Crystal & Case & Theory & Effective coordination number around N & Average length of bonds to N [Å] \\
\hline
AlN in the flat-layer P6_3/mmc-type hexagonal structure (planarity imposed), with Ca on 8.33% and Ti on 8.33% of cation sites & in-plane lattice fixed to that of wurtzite (0001) at +1% biaxial strain, one Al$_{40}$Ca$_{4}$Ti$_{4}$N$_{48}$ special quasirandom structure & r2SCAN+rVV10 & 3.6 & 1.877 \\
GaN in the flat-layer P6_3/mmc-type hexagonal structure (planarity imposed), with Li on 4.17% and P on 4.17% of cation sites & unstressed, disorder represented by a single Ga$_{44}$Li$_{2}$P$_{2}$N$_{48}$ quasirandom cell & r2SCAN+rVV10 & 3.4 & 1.903 \\
layered hexagonal (held flat) GaN with Zn on 16.7% of the cation sites and Si on 16.7% of the cation sites & clamped to the wurtzite phase's (0001) plane at -2% biaxial strain, one quasi-random Ga32Zn8Si8N48 cell & r2SCAN+rVV10 & 3.1 & 1.813 \\
polar orthorhombic Hf$_{0.5}$Zr$_{0.5}$O$_{2}$ (No. 29) with 3.12% of the anions replaced by N and 1.56% of the O sites vacant to balance charge & in-plane lattice fixed to the polar phase's (001) plane at -2% biaxial strain, most stable orientation of this phase, one Hf$_{16}$Zr$_{16}$O$_{61}$N$_{2}$ special quasirandom structure & r2SCAN+rVV10 & 3.8 & 2.130 \\